Simulation summary

Crystal & System & Functional & Remark & Result \\
\hline
Rh(111) bearing 1.0 terrace Cl per nm² & etch step *RhCl + *Cl → RhCl2(g) (the Rh is an adatom, and takes Cl from the terrace), surface unit cell of 0.99 nm² & r2SCAN+rVV10 & not checked against measurements; r2SCAN+rVV10's magnetism here may be an artefact; the open-shell product is less sure & energy of reaction with the products at infinite separation 4.37 eV; product desorption energy 4.56 eV \\
reaction Me-amd* → CH3NC(CH2)NCH3* + H* on Si-terminated NiSi2(111) & Me-amd: N,N'-dimethylacetamidinate & RPBE//rev-vdW-DF2 & not checked against measurements & ΔE of reaction with adsorbates at infinite separation 0.44 eV \\